orthorhombic LiNiPO$_4$ (lithium nickel phosphate) in No. 63 | r2SCAN+U+rVV10 | net moment: 0.00 μB per atom
rhombohedral Cd$_2$Sn$_7$Te$_{10}$ in No. 166 | DFT (r2SCAN) | net moment: 0.00 μB per atom
hcp zinc metal | r2SCAN+rVV10 | net moment: 0.00 μB per atom
hexagonal LiTa$_3$S$_6$ in No. 182 | DFT (r2SCAN) | net moment: 0.00 μB per atom
In4SbAsP2 in I-42m | r2SCAN+rVV10 | net moment: 0.00 μB per atom
tetragonal Na$_2$ReO$_4$ in No. 139 | DFT (r2SCAN) | net moment: 0.00 μB per atom
CsCl-type tin monotelluride | r2SCAN+rVV10 | net moment: 0.00 μB per atom
tetragonal Sc$_4$ZrN$_5$ in No. 87 | DFT (r2SCAN) | net moment: 0.00 μB per atom
orthorhombic KSr$_2$Ni$_5$Ge$_5$ in No. 38 | r2SCAN+rVV10 | net moment: 0.00 μB per atom
rhombohedral TiV$_2$ZnC$_2$ in No. 166 | DFT (r2SCAN) | net moment: 0.00 μB per atom
Sc3Pd4Ge in Im-3m | DFT (r2SCAN) | net moment: 0.00 μB per atom
orthorhombic TiNiGe in No. 62 | DFT (r2SCAN) | net moment: 0.00 μB per atom
hexagonal InGeAsS in No. 186 | r2SCAN+rVV10 | net moment: 0.00 μB per atom
hexagonal KCuSe in No. 194 | DFT (r2SCAN) | net moment: 0.00 μB per atom
K3Co12Sn2As34 in C2/m | DFT (r2SCAN) (remark: the magnetic order is undecided) | net moment: 0.01 μB per atom
trigonal ScAlWO$_6$ in No. 163 | DFT (r2SCAN) | net moment: 0.00 μB per atom